{"compound": "monoclinic Sr2TiO9As2", "space_group": "Cc", "method": "DFT (r2SCAN)", "ΔEf [eV atom⁻¹]": -2.52}
{"compound": "tetragonal ScBaS2F", "space_group": "P4/mmm", "system": "conduction-band electrons", "method": "r2SCAN with spin–orbit coupling", "S at carrier concentration 1e+18 cm⁻³ and T = 600 K [uV/K]": -525, "S at carrier concentration 1e+19 cm⁻³ and T = 600 K [uV/K]": -329, "S at carrier concentration 1e+20 cm⁻³ and T = 600 K [uV/K]": -152, "S at carrier concentration 1e+21 cm⁻³ and T = 600 K [uV/K]": -46}
{"compound": "monoclinic CrLiP2O7", "space_group": "P21", "system": "T/K = 600", "method": "r2SCAN+U", "median mean free path of heat carriers [nm]": 29, "v_median of heat-carrying phonons [km s⁻¹]": 3.8, "median lifetime of heat-carrying phonons [ps]": 6.7}
{"compound": "tetragonal GaInCu2Se4", "space_group": "I-4", "method": "DFT (r2SCAN)", "high-frequency relative permittivity": 10.6, "ionic permittivity": 2.70, "index of refraction (n)": 3.25, "refractive index anisotropy (Δn)": 0.014, "reflectivity below the band gap": 0.281, "high-frequency polarizability α∞ [Å³ per formula unit]": 33.7}
{"compound": "half-Heusler BiPdNd", "method": "r2SCAN and r2SCAN+rVV10", "static εr": 21.9}
{"compound": "tetragonal Ni4Ti3Sb4", "space_group": "I-42m", "system": "conduction-band electrons", "method": "HSE06 with spin–orbit coupling", "highest power factor normalised by the relaxation time at 300 K [×10¹⁰ W/(m K² s)]": 9.1, "highest power factor normalised by the relaxation time at 600 K [×10¹⁰ W/(m K² s)]": 31, "highest power factor normalised by the relaxation time at 900 K [×10¹⁰ W/(m K² s)]": 55}
{"compound": "rhombohedral BiRbS2", "space_group": "R-3m", "method": "r2SCAN+rVV10", "1D u_rms(Rb) at 0 K [Å]": 0.052, "1D u_rms(Bi) at 0 K [Å]": 0.038, "1D u_rms(S) at 0 K [Å]": 0.057}
{"compound": "tetragonal MoCrAlO6", "space_group": "P42nm", "system": "T/K = 600", "method": "r2SCAN+U", "frequency at which the normalised accumulated lattice thermal conductivity for 100 nm crystallites reaches 50% [cm-1]": 126, "frequency at which the normalised accumulated lattice thermal conductivity for 100 nm crystallites reaches 90% [cm-1]": 300}
{"compound": "delafossite ScCuO2", "space_group": "R-3m", "method": "DFT (r2SCAN)", "thermal pressure slope ∂Pth/∂T along a at 300 K [MPa/K]": 1.7, "thermal pressure slope ∂Pth/∂T along b at 300 K [MPa/K]": 1.7, "thermal pressure coefficient along the c axis at 300 K [MPa/K]": 0.95}
{"compound": "tetragonal AuCsCl3 perovskite", "method": "r2SCAN and r2SCAN+rVV10", "static εr": 13.6}
{"compound": "YAg3P2S8", "space_group": "C2/c", "system": "holes", "method": "HSE06 with spin–orbit coupling", "highest power factor normalised by the relaxation time at 300 K [×10¹⁰ W/(m K² s)]": 7.6, "highest power factor normalised by the relaxation time at 600 K [×10¹⁰ W/(m K² s)]": 9.8, "highest power factor normalised by the relaxation time at 900 K [×10¹⁰ W/(m K² s)]": 13}
{"compound": "Bi2Ge2Te5", "space_group": "R3m", "method": "HSE06 with spin–orbit coupling", "intrinsic carrier density at 300 K [cm⁻³]": 2.1e+19, "intrinsic carrier density at 600 K [cm⁻³]": 5.5e+19, "intrinsic carrier density at 900 K [cm⁻³]": 1.1e+20}